Simulation summary

## Zn on Si's site near the interface of amorphous SiO2 on amorphous InGaZnO4, 0.5 Å into the amorphous SiO2 from interface 2, at a site bonded to 4 O
HISS results
remark: one site in one model; includes a wider rearrangement of the stack; involves a charge at which the stack's own anions bond to each other; not converged with the cell's size; the same calculation in HSE06 missed its lab check
E$_{t}$ − E$_{v}$ (0/-1), a-InGaZnO$_{4}$: 1.45 eV